First-principles data

Compound	Theory	Remark	Result
LaZn5 on a Ga2AsP(001) substrate	r2SCAN meta-GGA	-	interfacial energy per unit area (γ_int) 0.16 J/m2
VNi3 on a H-terminated diamond(110) substrate	r2SCAN with HSE06 band edges	this method failed its lab check	ΦBn 4.80 eV; ΦBp 0.49 eV
rhombohedral LaAlO3(0001)/TiO2(101) [P42/mnm] stack	r2SCAN+rVV10	-	interface separation energy 1.91 J/m2; minimum atom–atom distance between film and substrate 1.88 angstrom; interfacial dipole energy -1.06 eV
Ru on Ge(111)	r2SCAN meta-GGA	-	interfacial energy per unit area (γ_int) 0.88 J/m2